Simulation summary

| Formula | Symmetry | System | Method | Result |
|---|---|---|---|---|
| CCa2HfN2O2Y2 | I4/mmm, tetragonal | - | DFT (r2SCAN) | γ (most stable face and termination) 0.74 J/m^2; WF of the most easily formed facet in its most stable termination 1.09 eV |
| Co2GeMn | Cmcm, orthorhombic | without spin polarization | DFT (r2SCAN) | volume per atom 10.9 Å^3/atom |
| PaOTe | P4/nmm | - | DFT (r2SCAN) | formation energy per atom -2.50 eV/atom |
| ε-Cu3Sn(211) surface | Pmmn, orthorhombic | - | DFT (r2SCAN) | vacuum work function 4.61 eV |